Simulation summary

According to r²SCAN+rVV10, Lu2YN2I3 (C2/m) has a density of 6.85 g/cm³, an energy above competing phases of 194 meV/atom and a cohesive energy of 5.13 eV/atom.